Computed values

We ran DFT-r2SCAN on rhombohedral YSc₃Fe₈ (space group R3m) and found that its ρλ figure of merit along the worst transport axis is 16.0 ×10⁻¹⁶ Ω m² and its degree of spin polarization of the current is 51 %. When SrCaPd2Sn4 (space group Amm2) is calculated with DFT-r2SCAN, the ρλ figure of merit along the worst transport axis is 20.8 ×10⁻¹⁶ Ω m². We ran DFT-r2SCAN on tetragonal Ti₂Pd₃Ag (space group P4mm) and found that its ρλ figure of merit along the worst transport axis is 30.2 ×10⁻¹⁶ Ω m². When trigonal FeCuSb₂ (space group P3̄m1) is calculated with DFT-r2SCAN, the ρλ figure of merit along the worst transport axis is 20.3 ×10⁻¹⁶ Ω m². We ran DFT-r2SCAN on Pd5BiAs (space group P4/mmm) and found that its ρλ figure of merit along the worst transport axis is 15.2 ×10⁻¹⁶ Ω m². When monoclinic RhGeSb (space group P2₁/c) is calculated with DFT-r2SCAN, the ρλ figure of merit along the worst transport axis is 23.9 ×10⁻¹⁶ Ω m². When monoclinic La₄Zn₇Ge₆ (space group C2/m) is calculated with DFT-r2SCAN, the ρλ figure of merit along the worst transport axis is 51.3 ×10⁻¹⁶ Ω m². We ran DFT-r2SCAN on SrCo2Ga (space group R-3m) and found that its ρλ figure of merit along the worst transport axis is 425 ×10⁻¹⁶ Ω m². We ran DFT-r2SCAN on tetragonal Sc₂Mg₂Pd (space group I4/mmm) and found that its ρλ figure of merit along the worst transport axis is 26.0 ×10⁻¹⁶ Ω m². When CuAu3Ga2 (space group Pmmn) is calculated with DFT-r2SCAN, the ρλ figure of merit along the worst transport axis is 12.6 ×10⁻¹⁶ Ω m². We ran DFT-r2SCAN on AlTeS2 (space group R-3m) and found that its ρλ figure of merit along the worst transport axis is 145 ×10⁻¹⁶ Ω m². When tetragonal Ni₃Pt₂ (space group I4/mmm) is calculated with DFT-r2SCAN, the ρλ figure of merit along the worst transport axis is 8.51 ×10⁻¹⁶ Ω m² and the degree of spin polarization of the current is 31 %. We ran DFT-r2SCAN on orthorhombic Hf₂ZnAl (space group Amm2) and found that its ρλ figure of merit along the worst transport axis is 19.5 ×10⁻¹⁶ Ω m². When MnPd3Pt (space group Cmcm) is calculated with DFT-r2SCAN, the ρλ figure of merit along the worst transport axis is 17.3 ×10⁻¹⁶ Ω m². We ran DFT-r2SCAN on ZrTa2Al (space group P4mm) and found that its ρλ figure of merit along the worst transport axis is 16.6 ×10⁻¹⁶ Ω m². When tetragonal Sc₂TiRh₃ (space group P4/mmm) is calculated with DFT-r2SCAN, the ρλ figure of merit along the worst transport axis is 14.7 ×10⁻¹⁶ Ω m². We ran DFT-r2SCAN on La2Pd3AuZn4 (space group P-4m2) and found that its ρλ figure of merit along the worst transport axis is 21.3 ×10⁻¹⁶ Ω m². We ran DFT-r2SCAN on tetragonal La₂Cu₂In (space group P4/mbm) and found that its ρλ figure of merit along the worst transport axis is 21.9 ×10⁻¹⁶ Ω m². When orthorhombic Sr₂Rh₂Cd (space group Immm) is calculated with DFT-r2SCAN, the ρλ figure of merit along the worst transport axis is 29.6 ×10⁻¹⁶ Ω m². When Co9Si4B2 (space group I-42m) is calculated with DFT-r2SCAN, the ρλ figure of merit along the worst transport axis is 35.9 ×10⁻¹⁶ Ω m² and the degree of spin polarization of the current is 67 %. When tetragonal Mg₅Pd₂AuIn₂ (space group P4/mbm) is calculated with DFT-r2SCAN, the ρλ figure of merit along the worst transport axis is 14.0 ×10⁻¹⁶ Ω m². When monoclinic Au₆Zn₂Ge (space group C2/m) is calculated with DFT-r2SCAN, the ρλ figure of merit along the worst transport axis is 13.6 ×10⁻¹⁶ Ω m². We ran DFT-r2SCAN on tetragonal ZrVSi (space group I4/mmm) and found that its ρλ figure of merit along the worst transport axis is 30.7 ×10⁻¹⁶ Ω m². When tetragonal Ti₈Cu₃Zn (space group P4/mmm) is calculated with DFT-r2SCAN, the ρλ figure of merit along the worst transport axis is 51.9 ×10⁻¹⁶ Ω m².